Calculated properties

compound & space group & system & functional & lowest zone-center optical phonon frequency (negative if imaginary) [cm⁻¹] \\
\hline
ScSbSeTe2 & Imm2 & - & MACE-MPA-0 (machine-learned potential) & -69.31 \\
beta-MoSi2 & P6222 & +3% biaxial strain in the (0001) plane, other dimensions held & PET-OMat-S (machine-learned potential) & 173.1 \\
B20 CoSi & P213 & - & DFT (PBEsol) & 203.7 \\
InSe & - & 2D form & PET-OMAD-S (machine-learned potential) & 29.47 \\
ordered Hf$_{0.25}$Zr$_{0.5}$Ti$_{0.25}$N & P4mm & - & MACE-MPA-0 (machine-learned potential) & 94.82 \\
Co$_{2}$CuAl & P4/mmm & - & EAM (force field) & 176.7 \\
Rb$_{2}$KVO$_{8}$ & I$\bar{4}$2m & - & DFT (PBEsol) & 46.25 \\
CaCuP & P6$_{3}$/mmc & under uniaxial strain of +3% in the [0001] direction, other dimensions fixed & PET-OMAD-S (machine-learned potential) & 92.71 \\
ZrNiSi$_{4}$ & R$\bar{3}$m & - & MACE-MPA-0 (machine-learned potential) & 103.6 \\
TiS2 & - & sheet & r2SCAN+SOC & 117.0 \\
FePt2Ni & P3m1 & - & PET-OMat-S (machine-learned potential) & 45.35 \\
WNi & P4/mmm & -0.8% equibiaxial strain in (001) & DFT (PBEsol) & 175.0 \\